Computed values

K₂TaRuO₆ (No. 225), Nb-on-Ta substitution (Nb_Ta), 1 out of 4 by DFT-r2SCAN (remark: not the ground state; doubtful) => substitution energy E_sub 0.5 eV
Li2FeCoO4 (Imm2) by PET-OMat-S (machine-learned potential) => max. Γ phonon freq. (computed cell) 668.0 1/cm, ΔH_mix relative to LiCoO₂ (P63/mmc) and LiFeO₂ (P63/mmc) 15.13 meV atom⁻¹
MgNiZn₁₁ (No. 2), Co-on-Zn substitution (Co_Zn) (next to 10 Zn), 1 out of 22 by DFT-r2SCAN => electronic DOS in a window of about ±0.4 eV centered on the Fermi energy 0.293 states/eV per atom
dilead trioxide (No. 14), (001) slab, 7.2 Å slab by HISS => calculated E_gap 2.3 eV
Mg2ZrO4 (C2/m) by DFT-PBEsol => transverse wave speed c_T in a polycrystalline solid 3.966 km s⁻¹, Debye temperature derived from elastic moduli 563.5 K
calcium metagermanate (No. 148), neutral Ge-site vacancy (V_Ge), 40-atom simulation cell, with respect to the elemental phases by MACE-MPA-0 (machine-learned potential) => formation enthalpy 10.3 eV
tetragonal yttrium dicarbide, (001) slab, 12.3 Å slab by DFT-HSE06 => calculated E_gap 0.0 eV [measured: bulk YC2 (CaC2 type (C11a), body-centred tetragonal, I4/mmm): band gap = 0 eV (a metal, no gap)]
Ni2Ge3O8 (C2/m), (110) surface, 4.9 Å film by vdW-DF2 => valence band maximum below the vacuum level 6.3 eV
Zr₃Au₃Cu₂ (No. 189), (101̄0) slab, 5.9 Å slab by SOGGA (remark: doubtful: it includes the strain energy of another functional's geometry) => γ_surf 2.3 J m⁻²
ZrSnS2Te2 (P3m1), W substituting for Sn (next to 6 Te), 1 in 8 by rVV10 => substitution energy E_sub 0.7 eV
Mn2BrI5 (Amm2) by vdW-DF2 => calculated E_gap 0.0 eV
Pd₂₀Te₇ (No. 148) by vdW-DF3-opt2 => electronic DOS in a window of about ±0.4 eV centered on the Fermi energy 0.464 states/eV per atom
Sn₂Si₅ (No. 12) by DFT-PBEsol => atomic volume 24 Å3/atom
ZrRh2, (100) film, about 11 Å thick by DFT-r2SCAN => electron work function 3.9 eV
ordered Rb₀.₆Li₀.₄I (No. 71) by DFT-HSE06 => calculated largest spacing between adjacent energy levels near the Fermi level 4.445 eV, calculated ε(lowest unoccupied) − ε(highest occupied) 4.445 eV
ordered Mg₀.₅Zn₀.₅Se (No. 31), (100) slab, 8.2 Å slab by vdW-DF-cx => electron affinity χ 3.5 eV
BaAuAl₆ (No. 123), neutral Al-site vacancy (V_Al) (5-fold site), 32-atom simulation cell, with respect to the elemental phases by PET-OMAD-S (machine-learned potential) => formation enthalpy 1.2 eV
Cd5ZnSe5Te (Pmm2), Ga substituting for Cd (site 5 of 5), 1 in 10 by DFT-PBEsol (remark: doubtful) => total spin moment m_s of the cell 0.108 Bohr magnetons, largest on-site spin moment 0.023 Bohr magnetons
BaIn₂Sb (No. 99), Ge-on-In substitution (Ge_In), 1 out of 16 by DFT-PBEsol => electronic DOS in a window of about ±0.4 eV centered on the Fermi energy 0.337 states/eV per atom
AgInGa₄Te₈ (No. 5), Cd-on-Ga substitution (Cd_Ga) (site 2 of 3), doped with 25% cadmium by DFT-PBEsol (remark: doubtful) => total spin moment m_s of the cell 0.390 Bohr magnetons, largest on-site spin moment 0.057 Bohr magnetons
Sc₄Ru₂PdGa (No. 166), (112̄0) slab, 6.8 Å slab by WC (remark: doubtful: it includes the strain energy of another functional's geometry) => γ_surf 1.7 J m⁻²
Zr₄Co₇Ge₆ (No. 229), Pb-on-Ge substitution (Pb_Ge), 1 out of 12 by DFT-HSE06 => substitution energy E_sub 2.3 eV
BaSr2Ca4 (P3m1) by DFT-PBEsol => calculated E_gap 0.0 eV
η-AuSn₄ (No. 68), (010) slab, 11.7 Å slab by DFT-r2SCAN => γ_surf 0.4 J m⁻²
Sr₂CaCr₃Ni₃P₆ (No. 22) by DFT-r2SCAN => atomic volume 17 Å3/atom
rubidium copper trichloride (No. 15), neutral Rb-site vacancy (V_Rb), 40-atom simulation cell, with respect to the elemental phases by PET-OMat-S (machine-learned potential) => formation enthalpy 4.2 eV
Fe5Al4Si (P4/mmm), (110) surface, 4.0 Å film by SevenNet-0 (machine-learned potential) => γ_surf 1.8 J m⁻²
MgSc₂Al₉ (No. 123), neutral Sc on the Mg site (Sc_Mg), 48-atom simulation cell, with respect to the elemental phases by r2SCAN+D3(BJ)-ATM => formation enthalpy -2.1 eV
CuAg3TiTe4 (I222) by optB88-vdW (remark: doubtful: it includes the strain energy of another functional's geometry) => ΔH_f -0.1 eV/atom
HfZrTi2Se8, sheet by DFT-r2SCAN => valence band maximum below the vacuum level 5.6 eV
IrAl₃ (No. 136), (100) slab, 13.1 Å slab by r2SCAN+D3(BJ) => electronic DOS in a window of about ±0.2 eV centered on the Fermi energy 0.302 states/eV per atom
Cd2B2O5 (P-1), Zn substituting for Cd (site 2 of 2), 1 in 8 by DFT-r2SCAN => lattice constant a 3.412 angstrom, unit cell dimension b 6.355 angstrom, unit cell dimension c 9.871 angstrom, average distance from the impurity site to the 6 nearest atoms 2.193 angstrom, ΔV_atom/V_atom -2.205 %